{"compound": "gas-phase dissociative electron attachment e⁻ + SiF3(OtBu) → SiF2(OtBu)⁻ + F", "method": "CCSD(T)//ωB97X-D3(BJ)", "remark": "not checked against measurements", "thermochemical threshold energy at 0 K [eV]": 5.14}
{"compound": "IrCp(CO)2 adsorbed on Ir(211) precovered with 5.5 H per nm²", "system": "periodic surface cell of 1.82 square nanometres", "method": "RPBE//rev-vdW-DF2", "remark": "the same calculation in rev-vdW-DF2 missed its lab check on clean surfaces; an adsorbate's ring lies on the surface, and has nearly left its metal; a pose with a barely broken bond is lower; an adsorbed state may be short-lived; it may split as it lands", "change in adsorption energy from the clean surface (positive if weaker) [eV]": 1.48}